{"formula": "clean Ru(0001)", "case": "reaction Ru(EtCp)2 → C14H17Ru* + H* (by C-H scission; Ru(EtCp)2 = bis(ethylcyclopentadienyl)ruthenium) at a full inhibitor layer of hexamethyldisilazane (bound by SiMe3(NHSiMe3) → Si2C6H18N* + ½ H2; 1.9 per nm²), lateral cell area 1.57 nm², under 10 Pa of gas", "xc": "transition-state theory on r2SCAN+rVV10", "remark": "not checked against measurements; with estimated vibrations", "Arrhenius activation energy of the reaction from the adsorbed state (250 °C) [eV]": 0.56, "log10 of the prefactor of the reaction from the adsorbed state in s⁻¹ (250 °C)": 12.8, "log10 of the rate constant of the reaction from the adsorbed state in s⁻¹ (250 °C)": 7.5, "log10 of the reverse rate constant in s⁻¹ (250 °C)": 9.6, "log10 of the reaction probability per collision (250 °C)": -5.0}
{"formula": "amorphous Si3N4 surface with 4.3 NH2 nm⁻² and 4.3 NH nm⁻²", "case": "reaction pyrrole → NC4H4* + H* (by N-H scission, opening one of the surface's Si-N bonds), lateral cell area 1.16 nm², under 10 Pa of gas", "xc": "transition-state theory on ωB97M-V//r2SCAN+rVV10", "remark": "r2SCAN+rVV10 missed its lab check on sticking probabilities; a lower path may exist; its edge-sharing tetrahedra may be unusually reactive; one patch of a glass that a learned potential made; the slab has a lower form", "Arrhenius activation energy of the reaction from the adsorbed state (250 °C) [eV]": 1.51, "log10 of the rate constant of the reaction from the adsorbed state in s⁻¹ (250 °C)": -1.9, "log10 of the reverse rate constant in s⁻¹ (250 °C)": -0.2, "log10 of the forward rate per site in s⁻¹, ignoring the reverse reaction (250 °C)": -7.0}
{"formula": "hydroxylated m-ZrO2(-111) slab carrying 4.5 bridging OH per nm²", "case": "reaction O-H* + Si(nPr)(OMe)3 → O-Si(nPr)(OMe)2* + MeOH (Si(nPr)(OMe)3 = trimethoxy(propyl)silane), lateral cell area 1.33 nm², under 10 Pa of gas", "xc": "transition-state theory on HSE06-D3(BJ)//r2SCAN+rVV10", "remark": "r2SCAN+rVV10 missed its lab check on sticking probabilities; includes a rearrangement of the surface", "Arrhenius activation energy of the reaction from the adsorbed state (250 °C) [eV]": 0.56, "log10 of the rate constant of the reaction from the adsorbed state in s⁻¹ (250 °C)": 7.9}
{"formula": "methylated amorphous SiO2 with 2.8 Si-CH3/nm² and 1.4 OH/nm² (model of SiOCH)", "case": "reaction C3H9Si* + H2 → C3H10Si + H* at a full inhibitor layer of (dimethylamino)trimethylsilane (bound by SiMe3(NMe2) + H* → SiC3H9* + C2H7N; 0.7 per nm²), lateral cell area 1.45 nm², under 10 Pa of gas", "xc": "transition-state theory on ωB97M-V//r2SCAN+rVV10", "remark": "r2SCAN+rVV10 missed its lab check on layers' densities and losses; one patch of a glass that a learned potential made; the slab may have a lower form", "Arrhenius activation energy of the reaction from the adsorbed state (250 °C) [eV]": 2.69, "log10 of the rate constant of the reaction from the adsorbed state in s⁻¹ (250 °C)": -17.0, "log10 of the reverse rate constant in s⁻¹ (250 °C)": -4.4, "Arrhenius activation energy of desorption of the gaseous product (250 °C) [eV]": 0.39, "log10 of the rate constant of desorption of the gaseous product in s⁻¹ (250 °C)": 11.9, "log10 of the reaction probability per collision (250 °C)": -28.8}
{"formula": "clean Mo(110)", "case": "reaction [C4H7O]* + Mo(cht)(CO)3 → [C4H7O]Mo(cht)(CO)2* + CO (Mo(cht)(CO)3 = tricarbonyl(cycloheptatriene)molybdenum) at a full inhibitor layer of butanal (bound by butanal → C4H7O* + ½ H2; 5.9 per nm²), lateral cell area 1.54 nm², under 10 Pa of gas", "xc": "transition-state theory on rev-vdW-DF2//r2SCAN+rVV10", "remark": "not checked against measurements; from a constrained structure, not a true saddle; with estimated vibrations", "Arrhenius activation energy of the reaction from the adsorbed state (250 °C) [eV]": 3.96, "log10 of the rate constant of the reaction from the adsorbed state in s⁻¹ (250 °C)": -28.5, "log10 of the reaction probability per collision (250 °C)": -43.0}
{"formula": "clean Pt(111)", "case": "reaction Hf(OtBu)4 → C16H35HfO4* + H* (by C-H scission; Hf(OtBu)4 = tetrakis(tert-butoxo)hafnium), lateral cell area 1.67 nm², under 10 Pa of gas", "xc": "transition-state theory on r2SCAN+rVV10", "remark": "this method missed its lab check on sticking probabilities; its electronic state is in doubt", "Arrhenius activation energy of the reaction from the adsorbed state (250 °C) [eV]": 0.57, "log10 of the prefactor of the reaction from the adsorbed state in s⁻¹ (250 °C)": 12.9, "log10 of the rate constant of the reaction from the adsorbed state in s⁻¹ (250 °C)": 7.4, "log10 of the reverse rate constant in s⁻¹ (250 °C)": 5.3, "log10 of the reaction probability per collision (250 °C)": 0.0}
{"formula": "non-crystalline HfO2 with 6.7 surface OH groups per square nanometer", "case": "reaction [C4H9S]* + Hf(MeCp)2Me(OMe) → Me* + [C4H9S]Hf(MeCp)2(OMe) (Hf(MeCp)2Me(OMe) = methoxo(methyl)bis(methylcyclopentadienyl)hafnium) at a full inhibitor layer of butanethiol (bound by BuSH + OH* → C4H9S* + H2O; 3.3 per nm²), lateral cell area 1.19 nm², under 10 Pa of gas", "xc": "transition-state theory on optB88-vdW//r2SCAN+rVV10", "remark": "not checked against measurements; one patch of a glass that a learned potential made; with estimated vibrations", "Arrhenius activation energy of the reaction from the adsorbed state (250 °C) [eV]": 1.72, "log10 of the rate constant of the reaction from the adsorbed state in s⁻¹ (250 °C)": -6.0, "log10 of the reverse rate constant in s⁻¹ (250 °C)": 8.9, "log10 of the reaction probability per collision (250 °C)": -13.2}
{"formula": "clean TiN(100)", "case": "reaction [C5H7O2]* + Zr(NMe2)4 → NMe2* + [C5H7O2]Zr(NMe2)3* (Zr(NMe2)4 = tetrakis(dimethylamido)zirconium) at a full inhibitor layer of acetylacetone (enol) (bound by Hacac → C5H7O2* + ½ H2; 3.4 per nm²), lateral cell area 1.78 nm², under 10 Pa of gas", "xc": "transition-state theory on r2SCAN+rVV10", "remark": "not checked against measurements; from a constrained structure, not a true saddle; its electronic state is in doubt; with estimated vibrations", "Arrhenius activation energy of the reaction from the adsorbed state (250 °C) [eV]": 3.78, "log10 of the prefactor of the reaction from the adsorbed state in s⁻¹ (250 °C)": 7.4, "log10 of the rate constant of the reaction from the adsorbed state in s⁻¹ (250 °C)": -29.0}
{"formula": "clean Cu(111)", "case": "reaction Hf(OiPr)4 → C12H27HfO4* + H* (by C-H scission; Hf(OiPr)4 = tetraisopropoxohafnium) at a full inhibitor layer of aniline (bound by aniline → C6H6N* + ½ H2; 5.4 per nm²), lateral cell area 1.48 nm², under 10 Pa of gas", "xc": "transition-state theory on rev-vdW-DF2//r2SCAN+rVV10", "remark": "not checked against measurements; a higher saddle may lie on the way; a surface atom is drawn up, over an unknown barrier; an unconfirmed saddle; the inhibitors move aside, over an unknown barrier; with estimated vibrations", "Arrhenius activation energy of the reaction from the adsorbed state (250 °C) [eV]": 2.42, "log10 of the rate constant of the reaction from the adsorbed state in s⁻¹ (250 °C)": -11.4, "log10 of the reverse rate constant in s⁻¹ (250 °C)": 8.3, "log10 of the reaction probability per collision (250 °C)": -25.3}
{"formula": "non-crystalline Al2O3 with 7.2 surface OH groups per square nanometer", "case": "reaction O-H* + RuCp2 → O-Ru(C5H5)* + CpH (RuCp2 = bis(cyclopentadienyl)ruthenium), lateral cell area 1.11 nm², under 10 Pa of gas", "xc": "transition-state theory on ωB97M-V//r2SCAN+rVV10", "remark": "r2SCAN+rVV10 missed its lab check on sticking probabilities; one patch of a glass that a learned potential made; the slab has a lower form", "Arrhenius activation energy of the reaction from the adsorbed state (250 °C) [eV]": 2.33, "log10 of the rate constant of the reaction from the adsorbed state in s⁻¹ (250 °C)": -10.6, "log10 of the reverse rate constant in s⁻¹ (250 °C)": 8.0, "log10 of the reaction probability per collision (250 °C)": -18.8}
{"formula": "amorphous Si2N2O (1.7 NH2/nm², 3.4 OH/nm², 3.4 NH/nm²)", "case": "reaction O-[C3H9Si]* + HfCl4 → O-HfCl3* + [C3H9Si]Cl at a full inhibitor layer of (dimethylamino)trimethylsilane (bound by SiMe3(NMe2) + H* → SiC3H9* + C2H7N; 2.5 per nm²), lateral cell area 1.18 nm², under 10 Pa of gas", "xc": "transition-state theory on rev-vdW-DF2//r2SCAN+rVV10", "remark": "not checked against measurements; its edge-sharing tetrahedra may be unusually reactive; one patch of a glass that a learned potential made; the slab has a lower form; with estimated vibrations", "Arrhenius activation energy of the reaction from the adsorbed state (250 °C) [eV]": 1.89, "log10 of the rate constant of the reaction from the adsorbed state in s⁻¹ (250 °C)": -5.1, "log10 of the reverse rate constant in s⁻¹ (250 °C)": 1.3, "log10 of the reaction probability per collision (250 °C)": -21.4}